{"formula": "rutile germanium(IV) oxide", "sg": "P4_2/mnm, no. 136", "case": "technetium-for-germanium substitution (TcGe), charge +1, spin 1, about C2h symmetry, nucleus: Tc with 6 O at 1.91 to 1.94 Å, part of the defect and with the most spin", "xc": "HSE06", "remark": "transition-metal guests' couplings missed their lab check; the ground state is unsure; the orbital term is left out, and may be large", "isotropic hyperfine coupling constant a_iso of ⁹⁹Tc [MHz]": -292, "⁹⁹Tc dipolar hyperfine constant b (A∥ = a + 2b) [MHz]": 59.7}
{"formula": "alpha-quartz silicon(IV) oxide", "sg": "P3_221, no. 154", "case": "technetium-for-silicon substitution (TcSi), charge -1, spin 2, about C2 symmetry, nucleus: Tc with 4 O at 1.93 to 1.97 Å, part of the defect and with the most spin", "xc": "r²SCAN on HSE06 geometries", "remark": "transition-metal guests' couplings missed their lab check; the orbital term is left out, and may be large", "isotropic hyperfine coupling constant a_iso of ⁹⁹Tc [MHz]": -80.0, "⁹⁹Tc dipolar hyperfine constant b (A∥ = a + 2b) [MHz]": 9.03}
{"formula": "α-Al2O3", "sg": "R-3c", "case": "Tc on Al's site, charge +2, spin 1, about C1 symmetry, nucleus: Tc with 6 O at 1.85 to 1.99 Å, part of the defect and with the most spin", "xc": "DD-PBE0 on HSE06 geometries", "remark": "transition-metal guests' couplings missed their lab check; the orbital term is left out, and may be large", "isotropic hyperfine coupling constant a_iso of ⁹⁹Tc [MHz]": -375, "⁹⁹Tc dipolar hyperfine constant b (A∥ = a + 2b) [MHz]": 65.5}
{"formula": "rutile tin(IV) oxide", "case": "technetium-for-tin substitution (TcSn), charge 0, spin 3/2, about D2h symmetry, nucleus: Tc with 6 O at 2.02 to 2.03 Å, part of the defect and with the most spin", "xc": "HSE06", "remark": "transition-metal guests' couplings missed their lab check; the orbital term is left out, and may be large", "isotropic hyperfine coupling constant a_iso of ⁹⁹Tc [MHz]": -333, "⁹⁹Tc dipolar hyperfine constant b (A∥ = a + 2b) [MHz]": -5.78}